First-principles data

freestanding (111)-oriented HfO2 thin film 5 cation layers thick, cut from the ferroelectric orthorhombic Pca2_1 phase, polar axis c, with 1 × (O replaced by N on the positive face and H⁺ added on the negative face) per 45 Å² cell by r²SCAN+rVV10 (remark: not checked against measurements; sensitive to the arrangement of H) -> vacuum level difference between the polar faces (positive minus negative) 0.37 eV, IP − IP_bare (each from the bulk valence band edge and averaged over both faces) -0.70 eV
CrO2⁺ + F + 2e⁻ channel in electron ionization of gaseous CrO2F by PBE0-D3(BJ)//ωB97X-D3(BJ) (remark: not checked against measurements; the double hybrid and the other functionals disagree) -> 0 K thermochemical threshold energy 14.63 eV
Mo in Im-3m, substrate-free layer, 0.67 nm thick, parallel to the (110) plane, 3 atomic layers, with 7.1 F atoms/nm² adsorbed in an ordered layer on the top face, 300 K, current along [001] by r2SCAN (remark: not checked against measurements) -> ballistic conductance normalised to width 9.25 G₀/nm, ballistic conductance per unit cross-sectional area 1.07 ×10¹⁵ S/m², ballistic conductance per area normalized to the bulk value 0.870, fraction of bulk conductivity at the same constant scattering time 0.679, ballistic conductance ratio G/G_clean (same crystallographic direction) 0.722
aqueous [FeCl3(OH)]⁻, tetrahedral, sextet by ωB97M-V/SMD//B3LYP-D4 with no outer waters -> HOMO energy -10.214 eV, lowest unoccupied MO energy (orbital may be spatially diffuse) -0.953 eV, Gibbs energy of solvation in a continuum solvent -200.5 kJ mol⁻¹, dipole moment about the center of mass 2.14 D